DFT results

GaN, Be–Be complex (Be_Ga–Be_Ga), charge -1, spin 1/2, about Cs symmetry, nucleus: Ga with 4 N at 1.95 Å, 5.13 Å from the atom with the most spin by HSE (remark: the isotropic part lacks core polarization) → A_iso(⁶⁹Ga) 2.55 MHz, axial hyperfine coupling constant b of ⁶⁹Ga (with A∥ = a + 2b) 1.27 MHz
AsGa, vacancy–Si complex (V_Ga–Si_Ga), charge 0, spin 1, about C1 symmetry, nucleus: Ga with 4 As at 2.45 to 2.52 Å, 5.95 Å from the atom with the most spin by PBEsol on HSE06 geometries (remark: the ground state is unsure; the isotropic part lacks core polarization) → A_iso(⁶⁹Ga) 27.1 MHz, axial hyperfine coupling constant b of ⁶⁹Ga (with A∥ = a + 2b) 2.73 MHz
GaP, Si–O complex (Si_Ga–O_P), charge -1, spin 1/2, about C1 symmetry, nucleus: Ga with 4 P at 2.37 to 2.39 Å, 4.25 Å from the atom with the most spin by HSE (remark: this charge is never the stable one; the isotropic part lacks core polarization) → A_iso(⁶⁹Ga) 195 MHz, axial hyperfine coupling constant b of ⁶⁹Ga (with A∥ = a + 2b) 4.96 MHz
beta-Ga2O3, Ga-site Fe, charge -1, spin 2, on the Ga site with 6 O at a mean 2.00 Å, about Cs symmetry, nucleus: Ga with 6 O at 1.89 to 2.11 Å, 3.04 Å from the atom with the most spin, mean of 2 alike by PBEsol on HSE06 geometries (remark: rough, as it's sensitive to the k-mesh; the isotropic part lacks core polarization) → A_iso(⁶⁹Ga) -33.3 MHz, axial hyperfine coupling constant b of ⁶⁹Ga (with A∥ = a + 2b) 0.59 MHz
theta-Al2O3, Mg–Ga complex (Mg_Al–Ga_Al), charge +1, spin 1, on the Al site with 4 O at a mean 1.77 Å and the Al site with 6 O at a mean 1.93 Å, about C1 symmetry, nucleus: Ga with 4 O at 1.81 to 1.85 Å, part of the defect, 4.24 Å from the atom with the most spin by PBEsol on HSE06 geometries (remark: the isotropic part lacks core polarization) → A_iso(⁶⁹Ga) -3.86 MHz, axial hyperfine coupling constant b of ⁶⁹Ga (with A∥ = a + 2b) 0.14 MHz
low quartz (O2Si), Ga–As complex (Ga_Si–As_Si), charge +1, spin 1/2, about C1 symmetry, nucleus: Ga with 4 O at 1.75 to 1.94 Å, part of the defect, 1.94 Å from the atom with the most spin by PBEsol on HSE06 geometries (remark: HSE06, which gave the structure, may spread the hole too far; the isotropic part lacks core polarization) → A_iso(⁶⁹Ga) -58.8 MHz, axial hyperfine coupling constant b of ⁶⁹Ga (with A∥ = a + 2b) -0.88 MHz